First-principles data

- K<sub>2</sub>PtI<sub>6</sub> (dipotassium hexaiodoplatinate) (Fm-3m, cubic): PBE electron effective mass m* 0.35 mₑ